| formula | space group | system | theory | remark | energy of substitution [eV] |
|---|---|---|---|---|---|
| Ag4TeO4S | P213 | phosphorus replacing sulfur (PS), sublattice concentration 1/4 | HSE06 hybrid DFT | doubtful: the cell isn't fully relaxed | -1.42 |
| Ru4Ir | R-3m | platinum replacing iridium (PtIr), sublattice concentration 1/7 | BEEF-vdW | doubtful: it includes the strain energy of another functional's geometry | 0.17 |
| Ca2Ni4PAs3 | P-4m2 | selenium replacing phosphorus (SeP), sublattice concentration 1/4 | r2SCAN+SOC | doubtful: it includes the strain energy of another functional's geometry | 0.30 |
| Ca2PdIn | P4/mmm | cadmium replacing indium (CdIn), sublattice concentration 1/8 | vdW-DF-cx | doubtful: it includes the strain energy of another functional's geometry | 0.18 |
| MgCdS2 | P3m1 | Mn substituting for Cd (site 2 of 3), 1 in 9 | HSE06 hybrid DFT | doubtful: it includes the strain energy of another functional's geometry | -0.89 |
| YInO3 | P63cm | antimony replacing indium (SbIn), sublattice concentration 1/6 | r2SCAN meta-GGA | doubtful | 2.22 |
| BaCu2O2 | I41/amd | Co substituting for Cu, 1 in 12 | r2SCAN+rVV10 | - | 0.32 |
| cubic Laves phase ZrCo2 | - | lanthanum replacing zirconium (LaZr), sublattice concentration 1/8 | optB88-vdW | doubtful: it includes the strain energy of another functional's geometry | 1.65 |